crystal; space group; system; theory; remark; ionization energy [eV]
tetragonal Si1 Sn1(001) surface; P4_322; 5.9 Å film, hydrogen-capped; LAK; -; 5.4
Bi2 Se2 Te1; -; selenium-site sulfur (3-fold site) in a sheet, 7.14% S; DFT (r2SCAN); doubtful; 5.7
Mg1 Te4 Zn3; -; (11-20)-cut slab, about 11 Å thick; DFT (PBEsol); -; 5.4
Rb2OsF6; Fm-3m; (110) surface, 12.2 Å film; r2SCAN+D3(BJ)-ATM; -; 4.6
tetragonal Hg2 Si1 Te4(101) surface; I-42m; 11.1 Å film; DFT (PBEsol); -; 5.1
tetragonal Bi1 Br1 Ca4 Te2(100) surface; I4/mmm; 6.3 Å film; DFT (r2SCAN); -; 4.4
rhombohedral As2 Ga4 In1 Sb3(11-20) surface; R3m; 4.3 Å film; DFT (PBEsol); -; 5.0
Y5ScN6; C2/m; (010) surface, 15.3 Å film; hybrid DFT (HSE06); -; 2.9
Ga5 In1 Se3 Te3; -; neutral selenium vacancy (site 1 of 3) in a sheet, 36-atom cell; DFT (LDA); doubtful; 5.2
trigonal Ba2 S3 Sr1(10-10) surface; P-3m1; 3.8 Å film; DFT (r2SCAN); -; 3.6
YScO4; Cm; (010) surface, 7.1 Å film; DFT (r2SCAN); -; 4.6
rhombohedral Ca1 P2 Zr1(11-20) surface; R3m; 7.6 Å film; hybrid DFT (HSE06); -; 4.1
orthorhombic Cd1 Hg2 Se2 Te1(110) surface; Cmc2_1; 6.6 Å film; r2SCAN+D3(BJ)-ATM; -; 5.7
orthorhombic In2 Mo1 O8 Te1(010) surface; Cmmm; 10.4 Å film; r2SCAN+SOC; -; 5.5
tetragonal Cu2 Mo1 Se4; I-42m; nanosheet, 1 layer; HSE12s; -; 5.9
BiIn2SbTe6; -; sheet; DFT (r2SCAN); doubtful; 5.2